Calculated properties

crystal  system  functional  remark  computed band gap (counting any defect levels) [eV]
tetragonal (P42/nmc) HfO2 with Na on 6.25% of the cation sites and compensating vacancies on 4.69% of the O sites  stress-free, one quasi-random Hf30Na2O61 cell  r2SCAN+rVV10  not checked against measurements; the tetragonal cell is distorted, and is tetragonal only on average  4.86